When Ra₂PrInTe₅ in Cmc2₁, #36 is calculated with HSE06 (remark: 4f levels left out), the calculated energy band gap is 1.3 eV.
We ran r2SCAN+rVV10, harmonic on BaSnSb₂ in Pnma, #62 (element: Sn) and found that its r2SCAN+vdW rms vibrational amplitude of Sn per Cartesian direction at 298 K is 0.1262 Å.
When Pb3S2I2 in C2/m is calculated with optB86b-vdW, the formation energy per atom is -0.6 eV/atom.
When HfSi2 in P6222 is calculated with r2SCAN, the calculated energy band gap is 0.0 eV. Measurements on HfSi2 (Cmcm) find a band gap of 0 eV (metallic, no gap).